With B3LYP-D4/C-PCM with no outer waters, we obtain for [In(NH3)4(H2O)2]³⁺(aq) (octahedral coordination, spin singlet) a shortest bond length from In to ammonia of 2.242 Å, a longest bond length from In to ammonia of 2.249 Å and an indium–water bond length of 2.305 Å.